Calculated properties

Within DFT (r2SCAN), ZnPtPa (space group P63/mmc) (remark: the magnetic order is undecided) is found to have a maximum magnetic moment on an individual atom of 0.71 μ_B, a magnetisation μ0M of 0.19 T, an absolute spin polarisation at the Fermi level of 20 % and an energetic preference for ferromagnetism over the lowest-lying alternative ordering of 4 meV per magnetic atom. Within DFT (r2SCAN), Na3MnCO3As (space group P21) is found to have a maximum magnetic moment on an individual atom of 4.14 μ_B, a magnetisation μ0M of 0.00 T and an energetic preference for ferromagnetism over the lowest-lying alternative ordering of -348 meV per magnetic atom.